Calculated properties

reaction Mo((CH3)3CN)2(N(CH3)2)2(g) → Mo(s) + 2 CH3C(CH2)CH3(g) + 2 CH3NCH2(g) + 2 H2(g) + N2(g); r2SCAN+rVV10//rev-vdW-DF2 (remark: this method missed its lab check, putting depositions too far uphill); electronic reaction energy ΔE$_r$: 4.37 eV; Gibbs free energy change at 200 °C for gaseous reactants and products each at 1 bar: -0.63 eV; Gibbs free energy change at 300 °C for gaseous reactants and products each at 1 bar: -1.51 eV; Gibbs free energy change at 400 °C for gaseous reactants and products each at 1 bar: -2.40 eV
the reaction Ru(CH2CHCH2)2(cod)(g) + 3/2 CH3OH(g) → Ru(s) + 14/3 CH3CHCH2(g) + 3/2 CO(g), cod: 1,5-cyclooctadiene; RPBE//rev-vdW-DF2 (remark: this method missed its lab check, putting depositions too far uphill); electronic reaction energy ΔE$_r$: -0.80 eV; Gibbs free energy change at 200 °C for gaseous reactants and products each at 1 bar: -4.74 eV; Gibbs free energy change at 300 °C for gaseous reactants and products each at 1 bar: -5.49 eV; Gibbs free energy change at 400 °C for gaseous reactants and products each at 1 bar: -6.23 eV
reaction 6 AlH3(N(CH3)3)(g) + RhF6(g) → Rh(s) + 6 AlF(g) + 6 N(CH3)3(g) + 9 H2(g); optB88-vdW//rev-vdW-DF2 (remark: this method missed its lab check, putting depositions too far uphill); electronic reaction energy ΔE$_r$: -6.51 eV; Gibbs free energy change at 200 °C for gaseous reactants and products each at 1 bar: -16.08 eV; Gibbs free energy change at 300 °C for gaseous reactants and products each at 1 bar: -17.94 eV; Gibbs free energy change at 400 °C for gaseous reactants and products each at 1 bar: -19.79 eV